* fourth transition state in the aqueous cleavage of the Si-N bond of Si(NH2)3-NH2 (a cluster model of silicon nitride) by acid hydrolysis with H3O⁺, 6 further explicit waters, etchant at 1 mol/L, associative path; at this point: Si-N breaks: B3LYP-D4/C-PCM Si-N bond distance (bond to the leaving group) 3.068 Å, modulus of the imaginary frequency ωi 59 cm⁻¹
* SiH2I2(g) + Si(CH3)3(N(CH3)2)(g) → SiH2IN(CH3)2(g) + SiI(CH3)3(g): ωB97X-D3(BJ) Si-N distance (new bond, first product) 1.70 Å, Mayer bond order between the newly bonded Si and N atoms in the first product 1.20, partial atomic charge (Hirshfeld) on Si in product 1 0.32 e, distance between the newly bonded Si and I atoms in the second product 2.45 Å, MBO of the newly formed Si–I bond in product 2 1.06, Hirshfeld charge of the silicon atom in the second product 0.35 e
* third transition state in the aqueous cleavage of the Si-N bond of Si(OSiH3)(NH2)2-NHSiH3 (a cluster model of silicon oxynitride) by HF with HCl, 3 further explicit waters, etchant at 1 mol/L, its parts already together, associative path; at this point: 3 H transfers: B3LYP-D4/C-PCM Si-N bond distance (bond to the leaving group) 1.836 Å, modulus of the imaginary frequency ωi 786 cm⁻¹
* fourth intermediate in the aqueous cleavage of the Si-N bond of SiF2-NH in the ring SiF2NH(SiH2NH)3 (a cluster model of silicon nitride) by F⁻, 3 further explicit waters, etchant at 1 mol/L, associative path; at this point: adduct: B3LYP-D4/C-PCM Si-N bond distance (bond to the leaving group) 1.988 Å, length of the new Si-O bond 1.763 Å, angle of the new bond relative to the bond to the leaving group 87 deg
* fifth intermediate in the aqueous cleavage of the Si-N bond of Si(NH2)2(OH)-N(SiH3)2 (a cluster model of silicon nitride) by HF2⁻ with NH4⁺, 3 further explicit waters, etchant at 1 mol/L, its parts already together, associative path; at this point: adduct: B3LYP-D4/C-PCM Si-N bond distance (bond to the leaving group) 2.031 Å
* TS1 for HF cleavage of the Si-N bond in Si(NH2)(OH)2-N(SiH3)2, a Si3N4 cluster model, in the presence of H3PO4 in water, 3 further explicit waters, etchant at 1 mol/L, its parts already together, associative path; at this point: Si-F forms and H transfer: B3LYP-D4/C-PCM Si-N bond distance (bond to the leaving group) 1.708 Å, modulus of the imaginary frequency ωi 173 cm⁻¹, length of the forming Si–F bond 2.434 Å, angle θ between the incipient bond and the bond to the leaving group (LG) 84 deg
* initial intermediate in the rupture of the Si-N bond of SiF3-N(SiH3)2, a molecular model of silicon nitride, by the HF2⁻ anion in water, 1 further explicit water, etchant at 1 mol/L, associative path; at this point: adduct: B3LYP-D4/C-PCM Si-N bond distance (bond to the leaving group) 1.735 Å
* first intermediate in the aqueous cleavage of the Si-N bond of Si(CH3)(NH2)2-NHSiH3 (a cluster model of SiCN) by F⁻ with NH4⁺, 3 further explicit waters, etchant at 1 mol/L, its parts already together, associative path; at this point: adduct: B3LYP-D4/C-PCM Si-N bond distance (bond to the leaving group) 1.744 Å, length of the new Si-F bond 1.741 Å, angle of the new bond relative to the bond to the leaving group 90 deg